DFT results

## InGaAl4N6 [Cm], -1.6% biaxial strain in the (100) plane
PBEsol results
volume: 11.1 Å³ per atom